First-principles data

DLPNO-CCSD(T)/CBS//B3LYP-D4 plus ωB97M-V/SMD solvation run on Si–C bond cleavage in the SiC or SiCO cluster model Si(OH)3-CH2SiH3 by HF in aqueous solution, no further explicit waters, etchant at 1 mol/L, associative path (remark: this method missed its lab check) finished: Gibbs free energy of the reactant complex relative to the separated reactants at 25 °C = 6.8 kJ/mol, Gibbs energy of activation for TS1 measured from the separated reactants (Si-F formation and H transfer, 25 °C) = 109.1 kJ/mol, ΔG of the adduct intermediate with respect to the separate reactants at 25 °C = 56.8 kJ/mol, Gibbs free energy change ΔG on going from the separated reactants to the second TS (Si–C scission and hydrogen transfer) at 25 °C = 166.0 kJ/mol, G(product complex) − G(separated reactants) at 25 °C = -101.7 kJ/mol
r²SCAN-D4/SMD//B3LYP-D4 run on In-N bond breaking by OH⁻(aq) in InN modeled as an In(OH)2(H2O)-NH2 cluster, 3 additional explicit water molecules, 1 M etchant, hydrolysis (remark: this method missed its lab check; includes the metal's uptake of water; the metal may hold too few waters) finished: Gibbs free energy of the reactant complex relative to the separated reactants at 25 °C = -30.3 kJ/mol, G(TS) − ΣG(isolated reactants) for In–N bond cleavage at 25 °C = 0.7 kJ/mol, G(product complex) − G(separated reactants) at 25 °C = -3.4 kJ/mol
DLPNO-CCSD(T)/CBS//B3LYP-D4 plus ωB97M-V/SMD solvation run on aqueous reaction between the OH⁻ anion and SiH3-Br that breaks the Si–Br bond, direct reaction in 1 M etchant without forming an adduct, 3 extra explicit solvent waters (remark: this method missed its lab check) finished: Gibbs free energy of the reactant complex relative to the separated reactants at 25 °C = 31.7 kJ/mol, G(product complex) − G(separated reactants) at 25 °C = -108.5 kJ/mol
ωB97M-V/C-PCM//B3LYP-D4 run on aqueous cleavage of the Ga-O bond of [Ga(OH)3-OSi(OH)3]⁻ (a cluster model of a silicate of Ga) by F⁻, 3 additional explicit waters, etchant concentration 1 mol/L, via initial coordination of the entering group to the metal (remark: this method missed its lab check; continuum solvation is poor at so high a charge; includes the metal's uptake of water; the metal may hold too few waters; forms with a further bridge, which can be much lower, were left out) finished: Gibbs free energy of the reactant complex relative to the separated reactants at 25 °C = 11.9 kJ/mol, G_rel of the 1st TS (forming Ga–F bond, 25 °C, zero at separated reactants) = 29.5 kJ/mol, relative Gibbs energy ΔG of the intermediate (bond uncleaved, incoming non-water group bound to the metal, 25 °C, separated reactants as zero) = 26.3 kJ/mol, relative free energy of TS2 at 25 °C (Ga-O cleavage, separated reactants taken as zero) = 49.1 kJ/mol, G(product complex) − G(separated reactants) at 25 °C = 40.4 kJ/mol
ωB97M-V/SMD//B3LYP-D4 run on OH⁻ attack on Ge(SiH3)(OH)2–H (molecular model of SiGe) in water with rupture of the Ge–H bond, with 3 extra explicit water molecules and 1 M etchant, via an associative route (remark: this method missed its lab check) finished: Gibbs free energy of the reactant complex relative to the separated reactants at 25 °C = 16.8 kJ/mol, Gibbs energy of activation for TS1 measured from the separated reactants (Ge-O formation and H transfer, 25 °C) = 29.4 kJ/mol, ΔG for forming the first intermediate, an adduct, from the separate reactants at 25 °C = 21.4 kJ/mol, relative free energy of TS2 at 25 °C (Ge-H cleavage, separated reactants taken as zero) = 86.1 kJ/mol, Gibbs free energy of the second intermediate (bond cleaved, new group on the central atom) relative to the separated reactants at 25 °C = 80.9 kJ/mol, G(TS3, H transfer) − G(isolated reactants) at 25 °C = 86.9 kJ/mol
ωB97M-V/C-PCM//B3LYP-D4 run on Si–Si cleavage step in silicon wet etching by aqueous HF2⁻ with NH4⁺ (cluster model SiH2(SiH3)-SiH3), associative route in 1 M pre-associated etchant with 3 extra explicit solvent waters (remark: this method missed its lab check) finished: Gibbs free energy of the reactant complex relative to the separated reactants at 25 °C = 36.2 kJ/mol, Gibbs activation energy ΔG‡ of TS1 measured from the separate reactants (2 H transfers with formation of the Si-F bond, 25 °C) = 83.6 kJ/mol, ΔG of the adduct intermediate with respect to the separate reactants at 25 °C = 73.6 kJ/mol, G_TS2 − ΣG(isolated reactants) at 25 °C (cleavage of the Si–Si bond and transfer of H) = 105.1 kJ/mol, G(product complex) − G(separated reactants) at 25 °C = -55.1 kJ/mol
LC-ωPBE-D3(BJ)/SMD//B3LYP-D4 run on aqueous-phase oxidation of the germanium–hydrogen bond of Ge(GeH3)3-H, a cluster representing germanium, by peroxyacetic acid, oxidation by a one-step mechanism, 1 mol dm⁻³ etchant, 3 explicit water molecules added (remark: this method missed its lab check) finished: Gibbs free energy of the reactant complex relative to the separated reactants at 25 °C = 15.5 kJ/mol, transition-state free energy relative to infinitely separated reactants at 25 °C (Ge–O and H–O bonds form as Ge–H and O–O bonds break) = 135.0 kJ/mol, G(product complex) − G(separated reactants) at 25 °C = -343.4 kJ/mol
ωB97M-V/SMD//B3LYP-D4 run on reaction of H3O⁺(aq) with the WO3 model cluster WO2(OH)-OWO2OH that hydrolyzes the W–O bond, 3 additional explicit water molecules, 1 M etchant, hydrolysis (remark: this method missed its lab check; probably too high, as the hydronium must stay beside the bond; includes the metal's uptake of water; the metal may hold too few waters; forms with a further bridge, which can be much lower, were left out) finished: Gibbs free energy of the reactant complex relative to the separated reactants at 25 °C = -0.7 kJ/mol, G(TS) − ΣG(isolated reactants) for W–O bond cleavage at 25 °C = 46.9 kJ/mol, G(product complex) − G(separated reactants) at 25 °C = 46.0 kJ/mol
ωB97M-V/C-PCM//B3LYP-D4 run on aqueous oxidation of the Si-Si bond of SiH3-SiH3 (a cluster model of silicon) by peracetic acid with HF, 3 extra explicit H2O, preassociated etchant at 1 mol/L, concerted oxidation (remark: this method missed its lab check) finished: Gibbs free energy of the reactant complex relative to the separated reactants at 25 °C = 37.7 kJ/mol, Gibbs energy of the transition state relative to the separated reactants (2 Si-O bonds form, Si-Si breaks, O-O breaks and 4 H transfers, 25 °C) = 127.8 kJ/mol, G(product complex) − G(separated reactants) at 25 °C = -481.1 kJ/mol
LC-ωPBE-D3(BJ)/SMD//B3LYP-D4 run on aqueous oxidation of the Si-Si bond of Si(SiH3)(NH2)(OH)-SiH3 (a cluster model of silicon with nitrogen) by peracetic acid, stepwise oxidative pathway, 1 M etchant, 3 added explicit waters (remark: this method missed its lab check) finished: Gibbs free energy of the reactant complex relative to the separated reactants at 25 °C = 20.4 kJ/mol, G_rel of the 1st TS (forming Si–O bond, 25 °C, zero at separated reactants) = 44.7 kJ/mol, ΔG of the adduct intermediate with respect to the separate reactants at 25 °C = -6.1 kJ/mol, Gibbs energy of the second transition state relative to the separated reactants (2 Si-O bonds form, Si-Si breaks and O-O breaks, 25 °C) = 47.2 kJ/mol, G(product complex) − G(separated reactants) at 25 °C = -544.2 kJ/mol
r²SCAN-D4/SMD//B3LYP-D4 run on aqueous cleavage of the Si-Si bond of SiH3-SiH3 (a cluster model of silicon) by water (helped by H3PO4), direct reaction in 1 M etchant without forming an adduct, 3 extra explicit solvent waters (remark: this method missed its lab check) finished: Gibbs free energy of the reactant complex relative to the separated reactants at 25 °C = 27.3 kJ/mol, Gibbs energy of activation Δ‡G at 25 °C for step 1 (silicon–oxygen bond formation, silicon–silicon bond cleavage and hydrogen transfer) referenced to the separated reactants = 138.4 kJ/mol, G_rel of the intermediate after bond scission and attachment of a new group to the center (25 °C, reference: separated reactants) = 118.2 kJ/mol, G(TS2, 3 H transfers) − G(separated reactants) at 25 °C = 128.8 kJ/mol, G(product complex) − G(separated reactants) at 25 °C = -42.6 kJ/mol
ωB97M-V/SMD//B3LYP-D4 run on Si-O bond breaking by OH⁻(aq) in SiO2 modeled as a Si(OH)2F-OSi(OH)3 cluster, with 2 extra explicit water molecules and 1 M etchant, via an associative route (remark: this method missed its lab check) finished: Gibbs free energy of the reactant complex relative to the separated reactants at 25 °C = -45.3 kJ/mol, Gibbs energy of activation for TS1 measured from the separated reactants (Si-O formation and H transfer, 25 °C) = -10.6 kJ/mol, ΔG of the adduct intermediate with respect to the separate reactants at 25 °C = -53.8 kJ/mol, relative free energy of TS2 at 25 °C (Si-O cleavage, separated reactants taken as zero) = -11.7 kJ/mol, G(product complex) − G(separated reactants) at 25 °C = -32.6 kJ/mol
ωB97M-V/SMD//B3LYP-D4 run on the aqueous cleavage of the Si-H bond of Si(GeH3)(SiH3)2-H (a cluster model of SiGe) by water, 3 further explicit waters, in pure water, associative path (remark: this method missed its lab check) finished: Gibbs free energy of the reactant complex relative to the separated reactants at 25 °C = 23.3 kJ/mol, ΔG of the adduct intermediate with respect to the separate reactants at 25 °C = 116.0 kJ/mol, free-energy change at 25 °C on going from the separated reactants to the second transition state (in which Si–H breaks and 2 H transfers occur) = 141.3 kJ/mol, G(product complex) − G(separated reactants) at 25 °C = -21.5 kJ/mol
r²SCAN-D4/SMD//B3LYP-D4 run on aqueous-phase peracetic acid oxidation of the Ge-Si bond in a Ge(OH)3-SiH3 cluster representing SiGe, stepwise oxidative pathway, 1 M etchant, 3 added explicit waters (remark: this method missed its lab check) finished: Gibbs free energy of the reactant complex relative to the separated reactants at 25 °C = 18.0 kJ/mol, Gibbs activation energy ΔG‡ of TS1 measured from the separate reactants (2 H transfers with formation of the Si-O bond, 25 °C) = 61.8 kJ/mol, G(INT1) − G(separated reactants) at 25 °C with the bond intact = 58.7 kJ/mol, G(TS2) − G(separated reactants) for H transfer at 25 °C = 55.9 kJ/mol, Gibbs energy of the second intermediate relative to the separated reactants (with the bond whole, 25 °C) = 60.6 kJ/mol, Gibbs energy of the third intermediate relative to the separated reactants (with the bond broken and nothing in its place, 25 °C) = 11.8 kJ/mol
LC-ωPBE-D3(BJ)/SMD//B3LYP-D4 run on acid hydrolysis of the Si–F bond in Si(SiH3)3–F (a cluster model of halogen-etched silicon) by H3O⁺ in aqueous solution, direct reaction in 1 M etchant without forming an adduct, 3 extra explicit solvent waters (remark: this method missed its lab check; probably too high, as the hydronium must stay beside the bond) finished: Gibbs free energy of the reactant complex relative to the separated reactants at 25 °C = 35.6 kJ/mol, G(product complex) − G(separated reactants) at 25 °C = 59.0 kJ/mol
ωB97M-V/SMD//B3LYP-D4 run on Ga-P bond breaking by HF2⁻(aq) in GaP modeled as a Ga(OH)2(H2O)-PH2 cluster, 3 additional explicit waters, etchant concentration 1 mol/L, via initial coordination of the entering group to the metal (remark: this method missed its lab check; includes the metal's uptake of water; the metal may hold too few waters) finished: Gibbs free energy of the reactant complex relative to the separated reactants at 25 °C = -5.6 kJ/mol, Gibbs energy of activation for TS1 measured from the separated reactants (Ga-F formation and H transfer, 25 °C) = 25.6 kJ/mol, free energy of intermediate 1 (bond not yet cleaved, new ligand other than water bound to the metal) at 25 °C with respect to the separated reactants = -22.6 kJ/mol, G(TS2) − G(separated reactants) for H transfer at 25 °C = 35.1 kJ/mol, ΔG of the second intermediate vs. separated reactants (bond intact, new ligand other than H2O on the metal, 25 °C) = -4.8 kJ/mol, G(product complex) − G(separated reactants) at 25 °C = -46.1 kJ/mol
LC-ωPBE-D3(BJ)/SMD//B3LYP-D4 run on aqueous oxidation of the Si-Si bond of SiH(OSiH3)(SiH3)-SiH3 (a cluster model of silicon's native oxide) by H2O2, stepwise oxidative pathway, 1 M etchant, 3 added explicit waters (remark: this method missed its lab check) finished: Gibbs free energy of the reactant complex relative to the separated reactants at 25 °C = 29.6 kJ/mol, ΔG of the adduct intermediate with respect to the separate reactants at 25 °C = 78.5 kJ/mol, Gibbs energy at 25 °C of the 2nd TS (forming bond Si–O, breaking bonds Si–Si and O–O, 2 hydrogen transfers) minus that of the separated reactants = 103.3 kJ/mol, G(product complex) − G(separated reactants) at 25 °C = -486.1 kJ/mol
ωB97M-V/SMD//B3LYP-D4 run on aqueous cleavage of the Si-Si bond of SiH(OH)-SiH2 in the ring SiH(OH)(SiH2)4 (a cluster model of amorphous silicon) by OH⁻, direct reaction in 1 M etchant without forming an adduct, 3 extra explicit solvent waters (remark: this method missed its lab check) finished: Gibbs free energy of the reactant complex relative to the separated reactants at 25 °C = -15.6 kJ/mol, Gibbs energy of activation Δ‡G at 25 °C for step 1 (silicon–oxygen bond formation, silicon–silicon bond cleavage and hydrogen transfer) referenced to the separated reactants = 59.7 kJ/mol, G_rel of the intermediate after bond scission and attachment of a new group to the center (25 °C, reference: separated reactants) = -30.2 kJ/mol, G(TS2) − G(separated reactants) for H transfer at 25 °C = -18.2 kJ/mol, G(product complex) − G(separated reactants) at 25 °C = -112.5 kJ/mol
LC-ωPBE-D3(BJ)/SMD//B3LYP-D4 run on the aqueous cleavage of the Si-Sn bond of SiH2(OH)-SnH3 (a cluster model of SiGeSn) by HF2⁻, 3 further explicit waters, etchant at 1 mol/L, direct path with no adduct (remark: this method missed its lab check) finished: Gibbs free energy of the reactant complex relative to the separated reactants at 25 °C = 21.2 kJ/mol, Gibbs energy of the first transition state relative to the separated reactants (Si-F forms, Si-Sn breaks and 2 H transfers, 25 °C) = 61.3 kJ/mol, Gibbs energy of the first intermediate relative to the separated reactants (with the bond broken and a new group on the center, 25 °C) = 19.5 kJ/mol, G(TS2) − G(separated reactants) for the Si–F bond-forming and H-transfer step at 25 °C = 39.6 kJ/mol, Gibbs free energy of the second intermediate (bond cleaved, new group on the central atom) relative to the separated reactants at 25 °C = 18.8 kJ/mol, G_rel of intermediate 3 (bond cleaved, new substituent on the central atom, 25 °C, zero at isolated reactants) = 8.7 kJ/mol
LC-ωPBE-D3(BJ)/SMD//B3LYP-D4 run on rupture of the Ga–N bond of Ga(OH)2(H2O)-NHGa(OH)2(H2O) (a molecular model of GaN) on attack by acetic acid in water, 3 additional explicit waters, etchant concentration 1 mol/L, via initial coordination of the entering group to the metal (remark: this method missed its lab check; includes the metal's uptake of water; the metal may hold too few waters; forms with a further bridge, which can be much lower, were left out) finished: Gibbs free energy of the reactant complex relative to the separated reactants at 25 °C = -6.7 kJ/mol, Gibbs energy of activation for TS1 measured from the separated reactants (Ga-O formation and H transfer, 25 °C) = 9.6 kJ/mol, relative Gibbs energy ΔG of the intermediate (bond uncleaved, incoming non-water group bound to the metal, 25 °C, separated reactants as zero) = -8.0 kJ/mol, relative free energy of TS2 at 25 °C (Ga-N cleavage, separated reactants taken as zero) = 40.8 kJ/mol, G(product complex) − G(separated reactants) at 25 °C = -30.1 kJ/mol
r²SCAN-D4/SMD//B3LYP-D4 run on the aqueous cleavage of the In-O bond of In(OH)2(H2O)-OSn(OH)3 (a cluster model of an oxide of In, Ga, Zn or Sn, such as IGZO or ITO) by H3PO4, 3 further explicit waters, etchant at 1 mol/L, a path on which the metal first binds the new group (remark: this method missed its lab check; includes the metal's uptake of water; the metal may hold too few waters; forms with a further bridge, which can be much lower, were left out) finished: Gibbs free energy of the reactant complex relative to the separated reactants at 25 °C = -93.4 kJ/mol, relative Gibbs energy ΔG of the intermediate (bond uncleaved, incoming non-water group bound to the metal, 25 °C, separated reactants as zero) = -140.1 kJ/mol, relative free energy of TS2 at 25 °C (In-O cleavage, separated reactants taken as zero) = -101.2 kJ/mol, G(product complex) − G(separated reactants) at 25 °C = -105.4 kJ/mol
PBE0-D3(BJ)/SMD//B3LYP-D4 run on aqueous cleavage of the Ga-O bond of Ga(OH)2(H2O)-OZn(OH)(H2O)2 (a cluster model of an oxide of In, Ga, Zn or Sn, such as IGZO or ITO) by HF2⁻, 3 additional explicit waters, etchant concentration 1 mol/L, via initial coordination of the entering group to the metal (remark: this method missed its lab check; includes the metal's uptake of water; the metal may hold too few waters; forms with a further bridge, which can be much lower, were left out) finished: Gibbs free energy of the reactant complex relative to the separated reactants at 25 °C = -18.7 kJ/mol, G_rel of the 1st TS (forming Ga–F bond, 25 °C, zero at separated reactants) = 3.2 kJ/mol, relative Gibbs energy ΔG of the intermediate (bond uncleaved, incoming non-water group bound to the metal, 25 °C, separated reactants as zero) = -18.0 kJ/mol, relative free energy of TS2 at 25 °C (Ga-O cleavage, separated reactants taken as zero) = 5.8 kJ/mol, G(product complex) − G(separated reactants) at 25 °C = -13.1 kJ/mol
LC-ωPBE-D3(BJ)/SMD//B3LYP-D4 run on hydrolytic cleavage of the silicon–carbon bond in Si(OH)F2-CH2SiH3 (a molecular model for SiC or SiCO) by liquid water, +3 explicit H2O, pure H2O, associative (remark: this method missed its lab check) finished: Gibbs free energy of the reactant complex relative to the separated reactants at 25 °C = 11.4 kJ/mol, ΔG of the adduct intermediate with respect to the separate reactants at 25 °C = 35.7 kJ/mol, second transition-state free energy at 25 °C for silicon–carbon bond cleavage with 2 hydrogen transfers, referenced to infinitely separated reactants = 159.3 kJ/mol, G(product complex) − G(separated reactants) at 25 °C = -60.8 kJ/mol
LC-ωPBE-D3(BJ)/SMD//B3LYP-D4 run on reaction of Si(SiH3)(OH)2-SiH3 with H2O2/HF in water (Si-Si bond oxidation, silicon cluster model), multi-step oxidation pathway, 3 extra explicit waters, 1 mol L⁻¹ pre-associated etchant (remark: this method missed its lab check) finished: Gibbs free energy of the reactant complex relative to the separated reactants at 25 °C = 14.1 kJ/mol, Gibbs energy of activation for TS1 measured from the separated reactants (Si-O formation and H transfer, 25 °C) = 74.0 kJ/mol, ΔG of the adduct intermediate with respect to the separate reactants at 25 °C = 71.2 kJ/mol, Gibbs energy at 25 °C of the 2nd TS (forming bond Si–O, breaking bonds Si–Si and O–O, 2 hydrogen transfers) minus that of the separated reactants = 107.5 kJ/mol, G(product complex) − G(separated reactants) at 25 °C = -527.8 kJ/mol
ωB97M-V/C-PCM//B3LYP-D4 run on aqueous cleavage of the Si-O bond of Si(OH)2F-OSiH3 (a cluster model of SiO2) by water (helped by acetic acid), with 3 extra explicit water molecules and 1 M etchant, via an associative route (remark: this method missed its lab check) finished: Gibbs free energy of the reactant complex relative to the separated reactants at 25 °C = 15.4 kJ/mol, G_rel of the 1st TS (forming Si–O bond, 25 °C, zero at separated reactants) = 44.5 kJ/mol, ΔG for forming the first intermediate, an adduct, from the separate reactants at 25 °C = 35.8 kJ/mol, G(TS2, 2 H transfers) − G(separated reactants) at 25 °C = 59.6 kJ/mol, ΔG(separated reactants → adduct Int2) at 25 °C = 60.9 kJ/mol, relative free energy ΔG of the adduct INT3 at 25 °C with the separated reactants as reference = 55.2 kJ/mol
DLPNO-CCSD(T)/CBS//B3LYP-D4 plus ωB97M-V/SMD solvation run on the aqueous cleavage of the Si-Si bond of Si(SiH3)F2-SiH3 (a cluster model of silicon) by water, 3 further explicit waters, in pure water, associative path (remark: this method missed its lab check) finished: Gibbs free energy of the reactant complex relative to the separated reactants at 25 °C = 23.4 kJ/mol, Gibbs activation energy ΔG‡ of TS1 measured from the separate reactants (2 H transfers with formation of the Si-O bond, 25 °C) = 66.5 kJ/mol, ΔG for forming the first intermediate, an adduct, from the separate reactants at 25 °C = 43.5 kJ/mol, Gibbs energy change from the separated reactants to transition state 2 (Si–Si bond scission) at 25 °C = 96.7 kJ/mol, Gibbs free energy of the second intermediate (bond cleaved, new group on the central atom) relative to the separated reactants at 25 °C = 82.4 kJ/mol, G(product complex) − G(separated reactants) at 25 °C = -97.5 kJ/mol
r²SCAN-D4/SMD//B3LYP-D4 run on the aqueous cleavage of the Si-O bond of Si(OSiH3)(OH)2-OSiH3 (a cluster model of SiO2) by NH3, 3 further explicit waters, etchant at 1 mol/L, associative path (remark: this method missed its lab check) finished: Gibbs free energy of the reactant complex relative to the separated reactants at 25 °C = 3.4 kJ/mol, G_rel of the 1st TS (forming Si–N bond, 25 °C, zero at separated reactants) = 53.5 kJ/mol, ΔG for forming the first intermediate, an adduct, from the separate reactants at 25 °C = 40.4 kJ/mol, free energy of the second transition state (formation of the Si–O bond) relative to the isolated reactants at 25 °C = 83.3 kJ/mol, ΔG(separated reactants → adduct Int2) at 25 °C = 79.0 kJ/mol, ΔG(TS3, 3 H transfers) vs. separated reactants at 25 °C = 107.9 kJ/mol
PBE0-D3(BJ)/SMD//B3LYP-D4 run on SiH3-H + CH3CO3H reaction (Si–H oxidation, aqueous), oxidation by a one-step mechanism, 1 mol dm⁻³ etchant, 3 explicit water molecules added (remark: this method missed its lab check) finished: Gibbs free energy of the reactant complex relative to the separated reactants at 25 °C = 21.9 kJ/mol, Gibbs energy of the transition state relative to the separated reactants (Si-O forms, H-O forms, Si-H breaks, O-O breaks and H transfer, 25 °C) = 118.4 kJ/mol, G(product complex) − G(separated reactants) at 25 °C = -397.1 kJ/mol
ωB97M-V/SMD//B3LYP-D4 run on NH3-mediated Si–Ge bond hydrolysis in SiH2(GeH3)–GeH3 (SiGe cluster model) in water, direct reaction in 1 M etchant without forming an adduct, 3 extra explicit solvent waters (remark: this method missed its lab check) finished: Gibbs free energy of the reactant complex relative to the separated reactants at 25 °C = 28.7 kJ/mol, first-step Gibbs energy barrier relative to the infinitely separated reactants (Si–O bond making, Si–Ge bond breaking and H transfer, 25 °C) = 78.0 kJ/mol, G_rel of the intermediate after bond scission and attachment of a new group to the center (25 °C, reference: separated reactants) = 47.2 kJ/mol, G(TS2) − G(separated reactants) for H transfer at 25 °C = 58.5 kJ/mol, G(product complex) − G(separated reactants) at 25 °C = -27.6 kJ/mol
ωB97M-V/SMD//B3LYP-D4 run on the aqueous cleavage of the Si-O bond of Si(CH3)(OH)2-OSi(OH)3 (a cluster model of a low-k organosilicate) by water (helped by H3PO4), 3 further explicit waters, etchant at 1 mol/L, direct path with no adduct (remark: this method missed its lab check) finished: Gibbs free energy of the reactant complex relative to the separated reactants at 25 °C = 16.3 kJ/mol, G(TS) − G(separated reactants) at 25 °C for forming Si-O, breaking Si-O and transferring 2 H = 85.7 kJ/mol, G(product complex) − G(separated reactants) at 25 °C = 22.8 kJ/mol
LC-ωPBE-D3(BJ)/SMD//B3LYP-D4 run on aqueous cleavage of the Ge-H bond of GeH(GeH3)2-H (a cluster model of germanium) by water (helped by ethylenediamine), with 3 extra explicit water molecules and 1 M etchant, via an associative route (remark: this method missed its lab check) finished: Gibbs free energy of the reactant complex relative to the separated reactants at 25 °C = 19.4 kJ/mol, G_rel of the 1st TS (forming Ge–O bond, 25 °C, zero at separated reactants) = 135.9 kJ/mol, ΔG for forming the first intermediate, an adduct, from the separate reactants at 25 °C = 136.4 kJ/mol, Gibbs free energy of the second intermediate (bond cleaved, new group on the central atom) relative to the separated reactants at 25 °C = 138.0 kJ/mol, G(product complex) − G(separated reactants) at 25 °C = 25.8 kJ/mol
ωB97M-V/SMD//B3LYP-D4 run on aqueous cleavage of the Zn-O bond of Zn(OH)(H2O)2-OZn(OH)(H2O)2 (a cluster model of an oxide of In, Ga, Zn or Sn, such as IGZO or ITO) by F⁻, 3 additional explicit waters, etchant concentration 1 mol/L, via initial coordination of the entering group to the metal (remark: this method missed its lab check; includes the metal's uptake of water; the metal may hold too few waters; forms with a further bridge, which can be much lower, were left out) finished: Gibbs free energy of the reactant complex relative to the separated reactants at 25 °C = -1.5 kJ/mol, G_rel of the 1st TS (forming Zn–F bond, 25 °C, zero at separated reactants) = 17.5 kJ/mol, relative Gibbs energy ΔG of the intermediate (bond uncleaved, incoming non-water group bound to the metal, 25 °C, separated reactants as zero) = -3.5 kJ/mol, relative free energy of TS2 at 25 °C (Zn-O cleavage, separated reactants taken as zero) = 27.3 kJ/mol, G(product complex) − G(separated reactants) at 25 °C = 8.4 kJ/mol